DFT results

With r2SCAN, we obtain for the (321) surface of ScNb2Al4 (I4/mmm) a vacuum work function of 4.06 eV.

Calculations on Pr2Sn3Bi (Cmmm) with r2SCAN yield an atomic volume of 29.9 Å^3/atom.

Calculations on BiNi$_{7}$S$_{16}$ (R$\bar{3}$) with r2SCAN yield a total magnetic moment per atom of 0.08 Bohr magnetons per atom.

With r2SCAN, we obtain for Cr2Ga (I4/mmm) a K$_{0}$ of 98 GPa.

With r2SCAN, we obtain for the (111) surface of Co5Pt2 (C2/m) a vacuum work function of 4.63 eV.

With HSE06, we obtain for MgHgS$_{2}$ (P$\bar{4}$m2) a calculated band gap of 2.09 eV.

With r²SCAN+rVV10, we obtain for Li2Ag5Cd5 (C2/m) (remark: 51% if the elements aren't told apart) a proportion of the equilibrium particle surface occupied by the dominant facet type of 26 %.

With HSE06, we obtain for VSCl (Pmmn) a calculated band gap of 1.79 eV.

With r2SCAN, we obtain for GaAl$_{2}$N$_{3}$ (010) (Cm) a surface energy of 2.31 J m-2.

With PET-OMat, anharmonic (SCPH), on a structure that the potential relaxed and DFT didn't, we obtain for fergusonite lutetium niobate (C2/c) (temperature: 300) a static frequency of the softest supercell mode at 300 K from SCPH with an MLIP of 54 cm⁻¹, a lowest static phonon frequency among unit-cell-doubling modes at 300 K from SCPH using a machine-learning interatomic potential of 54 cm⁻¹, an anharmonicity score σ^A with quantum zero-point fluctuations at 300 K from SCPH using an MLIP of 0.22, a vibrational free energy F$_{vib}$ at T = 300 K (SCPH, ML potential) of 34.6 meV atom⁻¹, a lowest temperature of dynamical stability from SCPH with an MLIP of 0.0 K and a MLIP-based SCPH anharmonicity σ at T = 300 K excluding zero-point fluctuations of 0.21.

With HSE06, we obtain for BaGeTeO$_{6}$ (P312) a calculated band gap of 5.08 eV.

Calculations on Ti$_{3}$InO (Cmcm) with r²SCAN+rVV10 yield a K$_{0}$ of 145 GPa.

With r2SCAN, we obtain for Y$_{3}$InO$_{6}$ (11$\bar{2}$3) (R$\bar{3}$) a surface energy of 1.34 J m-2.

Calculations on interstitial F in Sr3Ga2O6 (I4/mmm) with the study of a defect (r²SCAN, against HSE06's band edges, with one trapped carrier's self-interaction removed) yield an E$_{form}$ (mid-gap Fermi level, growth conditions favoring the defect) of 0.56 eV and a formation energy of interstitial F at mid-gap, referenced to elemental F of -3.66 eV.

Calculations on YCoGa5 (P4/mmm) with RPBE yield a *OH adsorption energy ΔE from RPBE of -0.86 eV.

With r2SCAN, we obtain for O3-NaTiO2 (R-3m) a modulus of rigidity of 85 GPa and a Young's modulus of 209 GPa.

With HSE06, we obtain for Mg4Al6O12Se (I-43m) a calculated direct band gap of 5.05 eV.

Calculations on FeSb$_{2}$Se$_{4}$ (R$\bar{3}$m) with r²SCAN+rVV10 yield an interlayer sliding barrier of 1.79 meV/Å^2 and a sliding energy barrier (higher value if there are two interlayer gaps) of 1.79 meV/Å^2.

With r2SCAN, we obtain for HfVAs (I4/mmm) an atomic volume of 16.3 Å^3/atom.

With HSE06, we obtain for AlSiO$_{3}$ (P$\bar{3}$1m) a calculated band gap of 6.83 eV.

With r²SCAN+rVV10, we obtain for EuBiO$_{2}$Br$_{2}$ (P4mm) (remark: the magnetic order is undecided) a total magnetic moment per atom of 1.00 Bohr magnetons per atom.

With r2SCAN, we obtain for GaSiO$_{3}$ (P4$_{3}$2$_{1}$2) a total magnetic moment per atom of 0.00 Bohr magnetons per atom.

With r²SCANh, we obtain for Sn$_{15}$SiO$_{32}$ (Fmmm) a calculated band gap of 2.84 eV.

With r²SCAN+U, at the ground state's structure, we obtain for K2TlGdI6 (C2) an estimated energy separation from the Ce³⁺ 5d state to the conduction band minimum of 0.73 eV.